Calculated properties

In experiments on Cd (P63/mmc), the density is 8.64 g/cm³ (given as specific gravity). According to DFT-PBEsol, fcc cadmium has a volumetric mass density of 8.904 g/cc, a ⟨d_NN⟩ of 3.095 Å, a unit-cell edge length a of 4.377 Å and an avg. NN distance at the Cd site (12 neighbors) of 3.095 Å.

At the DFT-PBE level, La3Si2N3O4 (I-4m2) shows a volumetric mass density of 6.657 g/cc, a ⟨d_NN⟩ of 2.105 Å, a unit-cell edge length a of 3.684 Å, a length of lattice vector c of 21.28 Å and an avg. NN distance at the Si site (5 neighbors) of 1.843 Å.